Simulation summary

HSE06 gives Mg on In's site next to Mg on In's site in bixbyite In2O3 (space group Ia-3) (in its lowest form at each charge) (remark: the pair may not be bound; not checked against measurements) a relaxation volume (charge -2, Fermi level at the valence band top) of -6.2 Å³, a relaxation volume (charge -2, Fermi level at the conduction band bottom) of -18.1 Å³, a slope of the formation energy with tensile biaxial strain in the (001) plane (charge -2, Fermi level at the valence band top, minimum over orientations) of 65 meV/%, a slope of the formation energy with tensile biaxial strain in the (001) plane (charge -2, Fermi level at the valence band top, maximum over orientations) of 70 meV/%, a slope of the formation energy with tensile strain under uniaxial stress along [110] (charge -2, Fermi level at the valence band top, minimum over orientations) of 17 meV/% and a slope of the formation energy with tensile strain under uniaxial stress along [110] (charge -2, Fermi level at the valence band top, maximum over orientations) of 29 meV/%.